Calculations on ScNb5C3 in C2/m with r2SCAN meta-GGA yield an unscreened intraband plasma energy of 2.87 eV, a smallest principal Drude plasma energy ħω_p of 2.27 eV, a lowest plasmon energy ħω_pl of 20.66 eV, a solar energy absorption of an opaque layer of 45 %, a fraction of daylight transmitted by a 10-nm-thick film of 23 % and a bandwidth of hyperbolic dispersion of 0.00 eV.